{"formula": "(110)-oriented tetragonal Mg4Te3Se surface", "sg": "I-42m", "xc": "r²SCAN+rVV10", "γ_surf [J/m2]": 0.50}
{"formula": "rhombohedral CdAlSbSe", "sg": "R3m", "xc": "G₀W₀@r²SCAN (with r²SCAN's spin-orbit coupling added)", "calculated min. direct gap (G0W0, incl. SOC) [eV]": 1.38, "calculated offset of the smallest direct gap above the band gap in G0W0 with SOC [eV]": 0.00}
{"formula": "(21-31)-oriented hexagonal Gd2Mn3Cu9P7 surface", "sg": "P-6", "xc": "RPBE", "DFT-RPBE adsorption energy E_ads of H [eV]": -0.42, "DFT-RPBE adsorption energy E_ads of S [eV]": -1.63, "RPBE adsorption energy of H relative to that of S [eV]": 1.21}
{"formula": "orthorhombic IrCuAl2", "sg": "Cmme", "xc": "r²SCAN", "G-modulus [GPa]": 106, "Young's modulus of elasticity [GPa]": 270}
{"formula": "K2NiF4-type K2ZnF4", "xc": "HSE", "calculated energy gap [eV]": 6.83}
{"formula": "(041)-oriented monoclinic As4Se4 surface", "sg": "P21/c", "xc": "r²SCAN+rVV10", "γ_surf [J/m2]": 0.19}
{"formula": "tetragonal LuZrCo4B4", "sg": "P4/mmm", "xc": "r²SCAN", "K_0 [GPa]": 179}
{"formula": "rhombohedral CaCN2", "sg": "R-3m", "xc": "evGW0", "calculated energy gap [eV]": 6.23}
{"formula": "Hf3Al3N", "sg": "Fd-3m", "case": "(110) surface", "xc": "r²SCAN", "γ_surf [J/m2]": 1.93}
{"formula": "(010)-oriented MAB phase Mn2AlB2 surface", "xc": "r²SCAN", "O adsorption energy (r2SCAN) [eV]": -1.619}
{"formula": "(001)-oriented tetragonal Ba2HfO4 surface", "sg": "I4/mmm", "xc": "r²SCAN", "γ_surf [J/m2]": 0.59}
{"formula": "TlI-type SnS", "case": "cobalt interstitial defect", "xc": "the study of a defect (r²SCAN+rVV10, against HSE06's band edges)", "mid-gap defect formation energy in the most favourable chemical-potential limit [eV]": 1.10, "midgap interstitial formation energy E_form relative to the elemental phase [eV]": 0.85}